At the PET-OMAD-S (machine-learned potential) level, Li3NaTe2 (Pn-3m) shows a v_t (polycrystal) of 1.740 km s⁻¹ and an elastic-constant Debye temperature T_D of 198.3 K. At the r2SCAN level, bcc K (-2.4% biaxial strain in the (110) plane, other dimensions held) shows a dimensionless electron–phonon coupling λ_el-ph of 0.086 and a 300 K electron mean free path of 81.50 nm. As measured, unstrained K (Im-3m) has an electron–phonon coupling constant of 0.13 (empirical, from tunnelling, Tc and specific heat). At the SevenNet-0 (machine-learned potential) level, SnZn2O3 (I4/mmm) shows a V/N of 12.7 Å³/atom. At the PBEsol level, Be4Se3S (P-43m) shows a bulk modulus K of 83 GPa. According to PET-OMAD-S (machine-learned potential), TiAl (I41/amd) has a bulk modulus K of 105 GPa. In experiments on TiAl (γ, P4/mmm), the bulk modulus is 110 GPa (298 K). According to PBE+D3, CaCuO2 (P4/mmm) (at 10 GPa) has an electronic DOS in a window of about ±0.2 eV centered on the Fermi energy of 0.174 states/eV per atom and an average electron speed at the Fermi level of 6.673 10⁵ m/s. According to r2SCAN+SOC, NbTiC (R3m) (remark: doubtful: it includes the strain energy of another functional's geometry) has a ΔE_f of -0.66 eV atom⁻¹. At the PBEsol level, Cu2O (Pn-3m) (+1.5% biaxial strain in the (001) plane) shows a calculated minimum vertical band gap of 0.474 eV. When unstrained Cu2O (Pn-3m) is measured, the band gap is 2.1 eV (direct). At the PBE+D4 level, InNaO2 (R-3m) (-1.5% uniaxial strain along [0001]) (remark: doubtful) shows a directionally averaged hole effective mass (harmonic mean) of 1.552 m_0. According to PBEsol, CdMgSe2 (P-4m2) has an a-axis length of 4.266 Å, a lattice constant c of 5.969 Å, a density of 4.505 g/cm³ and a nearest-neighbor distance averaged over all atoms of 2.587 Å. At the LDA level, MgCuSn (F-43m) shows a ΔE_f of -0.23 eV atom⁻¹. At the PET-OMAD-S (machine-learned potential) level, Ca2N (R-3m) shows an elastic stiffness c44 of 1.85 GPa and a Poisson's ratio (Voigt–Reuss–Hill average) of 0.229. At the r2SCAN level, L10 PdAu (P4/mmm) (remark: doubtful) shows an electronic DOS in a window of about ±0.2 eV centered on the Fermi energy of 0.558 states/eV per atom. According to PET-OMAD-S (machine-learned potential), La4Sb3P (Pm-3m) has a ΔE_f of -1.09 eV atom⁻¹. At the revPBE level, Al2CaC2 (P-3m1) shows a calculated minimum vertical band gap of 1.882 eV. At the PBEsol level, bcc Ta (+0.5% biaxial strain in the (001) plane) shows a density of 16.96 g/cm³, a nearest-neighbor distance averaged over all atoms of 2.845 Å, a smallest first-neighbour distance of tantalum of 2.845 Å, a longest Ta–X distance (X = first-shell neighbor) of 2.845 Å and a lattice strain perpendicular to the (001) planes of -0.571 %. Measurements on unstrained Ta (Im-3m) find a density of 16.6 g/cm³ (bulk).